{"compound": "cubic MoNb3", "space_group": "Fm-3m", "method": "r2SCAN", "remark": "doubtful: it includes the strain energy of another functional's geometry", "ΔE_mix vs. Im-3m Mo and Im-3m Nb [meV per atom]": -56.78}
{"compound": "cubic MoNb", "space_group": "Pm-3m", "method": "RPBE", "remark": "doubtful: it includes the strain energy of another functional's geometry", "ΔE_mix vs. Im-3m Mo and Im-3m Nb [meV per atom]": -120.1}